1. Ir36Ta24N40 as a non-crystalline solid, melt-quenched: DFT (PBEsol) (remark: some light atoms bonded to each other; its elements have begun to separate, so it may depend on the cell's size; not fully relaxed; a learned potential made the glass) typical nearest-neighbor distance r_NN among Ta atoms 3.11 angstrom, typical interatomic distance from tantalum to the closest iridium 2.73 angstrom, typical interatomic distance from tantalum to the closest nitrogen 1.97 angstrom, typical nearest-neighbor distance r_NN among Ir atoms 2.59 angstrom, typical interatomic distance from iridium to the closest nitrogen 2.05 angstrom, typical nearest-neighbor distance r_NN among N atoms 2.62 angstrom
2. ordered Hf0.5Zr0.5O2 (No. 7), Ga_Hf–La_Hf center, polar orthorhombic phase, Hf and Zr in alternate (001) planes, charge -1, spin 1/2, about C1 symmetry, nucleus: Ga with 4 O at 1.88 to 1.93 Å, part of the defect, 2.81 Å from the atom with the most spin: r²SCAN on HSE06 geometries (remark: this charge is never the stable one; the isotropic part lacks core polarization; in a test radical the isotropic part was over 25% off the all-electron value) ⁶⁹Ga isotropic hyperfine coupling -39.1 MHz, dipolar hyperfine coupling T(⁶⁹Ga) (A∥ = A_iso + 2T) -0.69 MHz
3. a-In–Ga–Zn–O with cation ratio In:Ga:Zn = 2:1:2, O atom (bonded to 2 In and 1 Zn; 3.12 Å from the defect) at an O vacancy with one H 2.2 Å away (charge -1; as H on metal; the missing O was bonded to 1 In and 3 Zn; the metals nearest to the vacant site are Zn at 1.5 Å, In at 1.9 Å, Zn at 2.4 Å, Zn at 2.5 Å and Zn at 3.7 Å): HSE06 on r²SCAN geometries (remark: such values missed their lab check; a learned potential made the glass; metals trap two of the electrons, and in HSE06 such forms are almost never as stable as charge +1) ¹⁷O quadrupole coupling C_Q (eQV_zz/h) 4.50 MHz
4. NbB2 (P6/mmm), Pd migration by the vacancy mechanism, on Nb's site, paired with a vacancy of Nb: PBEsol on r²SCAN geometries (remark: the same calculation in r2SCAN missed its lab check; an upper bound) activation energy of diffusion at a fixed vacancy concentration 5.10 eV
5. clean Si0.25Ge0.75(001)-2×1, band of the symmetric As-H stretch of AsH2 bonded to Si (one mode per cell) at the reacting site after the step AsH3(g) → AsH2* + H* (at the two atoms of one dimer (bare Si and bare Si)), 2.5 nm² cell: r²SCAN+rVV10 (remark: the product may have lower forms) harmonic frequency 2130 cm^-1, ν_anh (Morse estimate) 2049 cm^-1, harmonic wavenumber after deuteration (H → D) 1516 cm^-1
6. rutile TiO2 (P42/mnm), Ga on Ti's site, net spin 1 μB at charge 0 and 0 μB at charge -1: DD-r²SCAN (remark: depends on the cell's size; from an extrapolated curve; such values missed their lab check) reorganization energy in charge state 0, from the optimized geometry of charge state -1 1.17 eV, Huang–Rhys S of the final charge state 0 after a vertical transition at the geometry of charge state -1 35
7. product complex of the gas-phase reaction Ru(C2H5)Cp(CO)2 + Si(OH)3(Si(OH)3) → Ru(Si(OH)3)(C2H5)(CO)2 + Si(OH)3(cyclo[CHCHCHCHCH]), singlet; second reactant: a molecular model of an oxygen vacancy, which is an Si-Si bond; surface modeled: silica: ωB97X-D3(BJ) relative entropy at 298 K and 1 bar (vs. separated reactants) -221.8 J/(mol K), d(Ru–O) of the additional bond between the reactants 2.21 angstrom, order of the additional ruthenium-oxygen bond between the two reacting species from Mayer analysis 0.28, Hirshfeld charge of the first reactant fragment -0.04 e
8. hydroxylated (001) face of monoclinic-phase ZrO2 bearing 7.5 bridging OH groups per square nanometer, surface O atom (bonded to 2 Zr, and to Hf of the adsorbate; 0.2 Å below the adsorbate-free surface's top heavy atom; O-Zr 2.14 to 2.17 Å, O-adsorbate Hf 2.00 Å) beside the adsorbed product of the step O-H* + O-Hf(C5H5)(NMe2)2* → (O)2Hf(C5H5)(NMe2)* + HNMe2 (earlier: HfCp(NMe2)3 binds at O-H and loses NMe2 as HNMe2), coverage 0.93 per nm²: r²SCAN on r²SCAN+rVV10 geometries (remark: the product may have lower forms) ground-state partial charge on O from Bader analysis -1.30 e, Q_Bader of O (final state, incl. core-hole charge) -0.80 e
9. amorphous In-Ga oxide (In:Ga = 1:5), O atom (neighbours Ga at 1.81 Å (which has 4 O), Ga at 1.84 Å (4 O), Ga at 2.06 Å (6 O)), defect-free, quenched sample 3: r2SCAN meta-GGA (remark: not checked against measurements; a learned potential made the glass) initial-state oxygen 1s core-electron binding energy minus its mean value in the film without defects 0.09 eV
10. an extra Br atom in amorphous Ta2N, in one cell, at the most stable site, with nearby atoms Ta 2.50, Ta 2.74, Ta 2.75, N 2.87, N 2.87, Ta 2.90, Ta 2.91, Ta 2.92 Å away: r2SCAN meta-GGA (remark: a most stable site has a host atom moved to another place, and a lower one may have been missed; a learned potential made the glass) ν_min of the three Br modes (host fixed) 125 cm^-1, Br vibrational frequency (host atoms fixed, middle of three modes) 166 cm^-1, highest of the three normal-mode frequencies of bromine in a rigid host 238 cm^-1
11. a-InGaZnO4 surface at a coverage of 6.9 OH/nm², band of the antisymmetric Zr-O stretch of OH bonded to In and Zr (mixed with the bend of OH bonded to In and Zr; one mode per cell) at the reacting site after the step O-ZrCl3* + H2O → O-ZrCl2(OH)* + HCl (earlier: ZrCl4 binds at O-H and loses Cl as HCl), 1.2 nm² cell: DFT (PBEsol) (remark: not checked against measurements; one small patch, and a learned potential made the glass; other bonds also changed, which the equation doesn't show; the product may have lower forms) IR intensity per cell with the field normal to the surface 8.7 km/mol
12. w-AlN, Mg_Al–Zn_Al center, charge +1, spin 3/2, about C1 symmetry, nucleus: Al with 4 N at 1.87 to 1.91 Å, 1.91 Å from the atom with the most spin: PBEsol on HSE06 geometries (remark: the ground state is unsure) aluminum-27 nuclear quadrupole coupling eQV_zz/h 4.18 MHz, Voronoi spin population of the atom 0.002 electrons
13. gas-phase reaction MoOF4 + Si(NH2)4 → Mo(NHSi(NH2)3)(OH)F4, second reactant: a molecular model of an amino group; surface modeled: silicon nitride: PW6B95-D3(BJ)//ωB97X-D3(BJ) (remark: not checked against measurements; the new group bends back onto the metal, which a surface may not allow; a species has a lower, rearranged form) enthalpy change from reactants to products at 298 K 27.2 kJ mol⁻¹
14. Y-doped polar orthorhombic ZrO2 (Pca2₁) with Y on 12.5% of cation sites and charge-compensating vacancies on 3.12% of O sites, (001) film at +2% biaxial strain, one quasi-random Zr28Y4O62 cell, uniform polarization reversal with the polar and spacer layers swapping roles: DFT (PBEsol) (remark: not checked against measurements; a more distorted form of the stress-free polar phase is lower) transition-state energy for polarization switching, relative to the initial polar state 19.5 meV per formula unit, energy offset of the reversed-polarization state from the starting state, without dopant migration 17.2 meV per formula unit, spontaneous polarisation along c, taken as half the switched charge 38.4 μC cm⁻²
15. ScAl (Pm-3m), free-standing 3.1 nm thick (110) film, 13 atomic layers, 300 K, current along [001]: RPBE on rescaled r²SCAN geometries (remark: not checked against measurements) ballistic conductance per unit width at E − E_F = -0.2 eV 15.6 G₀/nm, ballistic conductance per unit width at E − E_F = -0.1 eV 15.2 G₀/nm, ballistic conductance per unit width at E − E_F = +0.1 eV 15.7 G₀/nm, ballistic conductance per unit width at E − E_F = +0.2 eV 16.3 G₀/nm
16. hexagonal La2O3, Zr_La center, charge -1, atom: O with 1 Zr at 2.13 Å and 4 La at 2.74 to 2.75 Å, 2.1 Å from the defect: r2SCAN meta-GGA ground-state q_Bader(O) -1.43 e, defect-induced change in the Bader charge on oxygen 0.01 e
17. hydroxylated (-111) face of monoclinic-phase HfO2 with singly coordinated OH at 2.3 nm⁻² and bridging OH at 2.3 nm⁻², band of the Ta-Cl stretch of Cl bonded to Ta (one mode per cell) at the reacting site after the step O-H* + TaCl5 → O-TaCl4* + HCl, 1.3 nm² cell: r²SCAN+rVV10 (remark: not checked against measurements; the product may have lower forms) IR intensity per cell with the field normal to the surface 46 km/mol
18. a-In–Ga–Zn–O with cation ratio In:Ga:Zn = 2:3:1, O atom (bonded to 1 In and 2 Ga; 2.55 Å from the defect) at an O vacancy with one H 5.5 Å away (charge +1; as H on metal; the missing O was bonded to 1 In and 2 Ga; the metals nearest to the vacant site are Ga at 1.8 Å, Ga at 2.1 Å, In at 2.3 Å, Ga at 2.8 Å and Ga at 3.3 Å): HSE06 on r²SCAN geometries (remark: such values missed their lab check; a learned potential made the glass) ¹⁷O quadrupole coupling C_Q (eQV_zz/h) -3.99 MHz
19. zero-bias MIM junction of FE Hf0.5Zr0.5O2(001) (Pca2_1) with W(110) on both sides, 8 cation planes thick, ordered alloy, bcc W strained to fit the film, abrupt single-domain model, polarization counted from cubic fluorite, polarized from bottom to top, with one added O atom between cation planes 6 and 7 from the bottom, one per 79 Å², neutral cell, planes counted from the interface that the polarization points away from: r²SCAN+rVV10 (remark: not checked against measurements; the added atom left the layer that it was put in) average cation Bader charge in cation layer 1 2.46 e, average cation Bader charge in cation layer 2 2.67 e, average cation Bader charge in cation layer 3 2.67 e, average cation Bader charge in cation layer 4 2.67 e, average cation Bader charge in cation layer 5 2.67 e, average cation Bader charge in cation layer 6 2.67 e
20. bilayer of GaSe-type Ga2SeTe (Se-Ga-Ga-Te from the bottom) on SnSe2 sliding from AbC AccA to AbC BaaB stacking, sites lettered from the bottom, anions in capitals, strained to a common lattice: DFT-LDA (remark: not checked against measurements; rough, as the gap is nearly or fully closed; the LDA lacks long-range dispersion) interlayer binding energy (in AbC BaaB stacking) 10.81 meV/Å²
21. Si (No. 227), Sb substituting for Si at the vacancy-type Frank partial dislocation, Burgers vector 1/3⟨111⟩, line along ⟨110⟩, fault plane (111), core structure: 5/7 ring, with every atom fourfold, one defect per 15.4 Å of line: dielectric-dependent r²SCAN hybrid on r²SCAN geometries (remark: the same calculation in r2SCAN missed its lab check) dislocation binding energy of the defect with charge +1, positive if attractive 0.48 eV
22. HO2⁻ (O-O intact) cleavage of the Ta-N bond of TaO(OH)2-NHTaO(OH)2 in aqueous solution, a cluster model of the oxidised surface of Ta nitride, 3 further explicit waters, etchant at 1 mol/L, a path on which the metal first binds the new group: B3LYP-D4/C-PCM (remark: this method missed its lab check; the metal has fewer neighbors than in many solids, so may react far more easily than its film; the metal may hold too few waters; ωB97M-V's barriers on metals are below measured ones; forms with a further bridge, which can be much lower, were left out) Gibbs free energy at 25 °C of the upper point relative to the lower point (points taken from the ωB97M-V barrier) 62.8 kJ mol⁻¹
23. glassy In2O3, O atom (bonded to 4 In; 3.06 Å from the defect) at an O vacancy holding two H (charge +2; as one H on metal and a hydroxyl; the missing O was bonded to 3 In; nearest metals In at 2.2 Å, In at 2.3 Å, In at 2.4 Å, In at 3.2 Å and In at 3.2 Å): HSE06 on r²SCAN geometries (remark: such values missed their lab check; a learned potential made the glass) ¹⁷O quadrupole coupling C_Q (eQV_zz/h) -0.63 MHz
24. MoSi2 (I4/mmm), free-standing 2 nm diameter [110] nanowire, 106 atoms per repeat, as Mo36Si70, 300 K, current along the wire: PBEsol on rescaled r²SCAN geometries (remark: not checked against measurements; functionals differ widely on its moments; its moments gain little, and may vanish with more k-points; the k-mesh may miscount a channel) ballistic electrical conductance for a chemical potential shift of -0.2 eV 8.30 G₀, ballistic electrical conductance for a chemical potential shift of -0.1 eV 9.05 G₀, ballistic electrical conductance for a chemical potential shift of +0.1 eV 12.0 G₀, ballistic electrical conductance for a chemical potential shift of +0.2 eV 10.3 G₀